Computed values

Task: estimate the rSCAN result for Ca₃TaO₆ (C2/m) (+4.5% biaxial strain in the (100) plane).
Answer: average DOS within approximately ±0.2 eV of the Fermi level 0.876 states/eV per atom

Task: estimate the DFT (r2SCAN) result for Cu₂AuSn (R3m) (at 2.5 GPa).
Answer: average DOS within approximately ±0.2 eV of the Fermi level 0.222 states/eV per atom

Q: What does rSCAN give for IrCoZn₂ (P4/mmm)?
A: The average DOS within approximately ±0.2 eV of the Fermi level is 0.492 states/eV per atom, the average v_F is 5.023 10⁵ m/s, the spin polarization ratio near the Fermi energy is -18.49 % and the largest atomic spin magnetic moment is 1.596 μ_B.

Task: estimate the DFT-PBEsol result for Ba₃Zn₂Ge₂ (Immm).
Answer: average DOS within approximately ±0.2 eV of the Fermi level 0.601 states/eV per atom, shear modulus (VRH average) 15.87 GPa, Young's modulus E in the Hill approximation 41.20 GPa, ν_VRH 0.298, polycrystalline longitudinal sound velocity 3.164 km s⁻¹ and transverse sound velocity v_t of the polycrystalline aggregate 1.697 km s⁻¹

Task: estimate the HSE12s result for FeCo₃Si₂ (C2/m) (at 7.5 GPa).
Answer: average DOS within approximately ±0.2 eV of the Fermi level 0.088 states/eV per atom, spin polarization ratio near the Fermi energy 97.33 % and largest atomic spin magnetic moment 3.414 μ_B

Task: estimate the HISS result for Co₂AlCu (P4mm).
Answer: average DOS within approximately ±0.2 eV of the Fermi level 0.329 states/eV per atom, spin polarization ratio near the Fermi energy -36.52 % and largest atomic spin magnetic moment 2.115 μ_B

Task: estimate the DFT-PBEsol result for ScAuPd4 (F-43m) (remark: doubtful).
Answer: average DOS within approximately ±0.2 eV of the Fermi level 0.608 states/eV per atom

Q: What does GAM give for LaAu₂Zn₂ (I4/mmm)?
A: The average DOS within approximately ±0.2 eV of the Fermi level is 0.713 states/eV per atom.

Q: What does DFT (LDA) give for MoCo₂Al₃ (P4/mmm)?
A: The average DOS within approximately ±0.2 eV of the Fermi level is 0.648 states/eV per atom.

Q: What does DFT (LDA) give for Ti₂Mo₂AgCu₃ (P4mm)?
A: The average DOS within approximately ±0.2 eV of the Fermi level is 1.063 states/eV per atom.

Task: estimate the PBEsol+SOC result for PdHg₂Zn₂ (R3̄m).
Answer: average DOS within approximately ±0.2 eV of the Fermi level 0.263 states/eV per atom

Task: estimate the MS-PBEl result for YPt₂Sn (P6₃/mmc) (-1.5% uniaxial strain along [1-100]).
Answer: average DOS within approximately ±0.2 eV of the Fermi level 0.425 states/eV per atom